Calculated properties

Calculations on orthorhombic La₂Au₄Zn₂AlGa [C222] with HSEsol (remark: doubtful: the k-mesh, or the interpolation on it, may be too coarse) yield a density of states within about 0.2 eV of the Fermi energy of 0.515 states/eV per atom.
With MACE-MPA-0 (machine-learned potential), we obtain for hexagonal KScS₂ [P6₃/mmc] (remark: without LO-TO splitting) a highest-frequency Γ mode without LO–TO splitting of 371 1/cm.
With SOGGA, we obtain for full-Heusler ZrCo2Ga [Fm-3m] a ΔEf of -0.50 eV/atom.
With r2SCAN+rVV10, we obtain for Ge4SeTe3 [Pm] (+1.6% uniaxial strain along [100], other dimensions held) a theoretical Eg^dir of 0.527 eV.
Calculations on monoclinic Co₅Ge₂Si₃ [P2/m] with MACE-MPA-0 (machine-learned potential) yield a cell volume per atom of 11.1 A^3/atom.
Calculations on TlPtAsO6 [P312] with r²SCAN yield a ΔEf of -1.01 eV/atom.
Calculations on orthorhombic BaAg₂ [Imma] (at the lattice parameters of BaZn₂) with PBEsol yield a density of states within about 0.4 eV of the Fermi energy of 0.456 states/eV per atom, a G_VRH of 18.68 GPa, an isotropic Young's modulus in the Voigt–Reuss–Hill (VRH) scheme of 50.98 GPa, a Poisson's ratio νH in the Hill approximation of 0.364, a longitudinal wave velocity of the polycrystalline aggregate of 3.305 km s⁻¹ and a polycrystalline transverse sound velocity of 1.526 km s⁻¹.
With HSE06, we obtain for C10H14O4Pt [P-1] (at 3 GPa) a theoretical E_gap of 3.22 eV.
With r²SCAN, we obtain for tetragonal Nb₄In₃ [I4/mmm] (at the lattice parameters of Nb₄Al₃) an average nearest-neighbor distance of 2.770 Å and a mean distance d_avg of the 10 nearest atoms from the In site of 2.889 Å.
Calculations on tetragonal LaAgN [P4/nmm] with MACE-MPA-0 (machine-learned potential) (remark: doubtful: it relaxed to a cell whose proportions differ from the given one's by over 8%) yield a cell volume per atom of 24.6 A^3/atom.
With r²SCAN, we obtain for rhombohedral Sn₂Hg₂SeTe₃ [R3̄m] a density of states within about 0.2 eV of the Fermi energy of 0.329 states/eV per atom.
Calculations on alpha-PbO2 [Pbcn] (+1.6% uniaxial strain along [001], other dimensions held) with r²SCAN yield a theoretical E_gap of 0.00 eV. When unstrained PbO2 (β, P42/mnm) is measured, the optical gap is 1.7 eV.
With PBEsol, we obtain for cubic AuPAs [P2₁3] a lowest zone-centre optic mode frequency (negative when imaginary) of 68.74 1/cm.
Calculations on cubic IrIn₂ [Fm3̄m] (at the lattice parameters of IrPb₂) with LAK yield a density of states within about 0.2 eV of the Fermi energy of 0.533 states/eV per atom and a mean Fermi velocity ⟨vF⟩ of 7.623 10⁵ m/s.
With PBEsol, we obtain for HfTi2Si3 [P-1] a ΔEf of -0.85 eV/atom.
Calculations on monoclinic Cd₃Sn₂Se₂Te₃ [C2/m] (under biaxial strain of -0.75% in the (001) plane) with PBEsol yield a cell volume per atom of 26.5 A^3/atom.
Calculations on rhombohedral CoIn₂PbO₆ [R3] with rMS-RPBEl (remark: doubtful: it includes the strain energy of another functional's geometry) yield a ΔEf of -1.02 eV/atom.
Calculations on triclinic Ga₆AlBN₄As₄ [P1] with r²SCAN yield a maximum first-shell Al–neighbour separation r_max of 1.857 Å.
With PET-OMat-S (machine-learned potential), we obtain for monoclinic KAlSeTe [Cc] an energy relative to the I212121 ordering of -12.21 meV per atom.
With SevenNet-0 (machine-learned potential), we obtain for monoclinic Zr₂S₃ [C2/m] (uniaxial [100] strain of -2.25%) an elastic strain energy of 2.757 meV per atom and a σ_uniaxial (tensile > 0) of -1.883 GPa.
With r²SCAN, we obtain for triclinic SbAsTe₃ [P1] a theoretical E_gap of 0.19 eV.
Calculations on tetragonal Sr₄Sb₂O [I4mm] with SevenNet-l3i5 (machine-learned potential) (remark: without LO-TO splitting) yield a highest-frequency Γ mode without LO–TO splitting of 294 1/cm.
Calculations on trigonal W₂Ge [P3̄1m] with r²SCAN yield a theoretical E_gap of 0.00 eV.
Calculations on Sc2VAsO8 [Amm2] (+2.25% biaxial strain in the (001) plane) with r²SCAN yield a theoretical Eg^dir of 3.533 eV.